Computed values

RhInNa$_2$Cl$_6$ (space group R3, no. 146) was studied in r²SCAN+D3(BJ), where its formation energy equals -1.4 eV per atom.

Within PBEsol, monoclinic LiAuPbTe₂ (space group P2/c) is found to have a B$_0$ of 28 GPa.

Within vdW-DF, SrPdO3 (space group C2/m) is found to have a lowest zone-centre optic mode frequency (negative when imaginary) of 65.94 cm^-1.

Within r²SCAN0, In$_6$N$_5$As (space group P31m, no. 157) is found to have a calculated E$_g$^dir of 1.214 eV.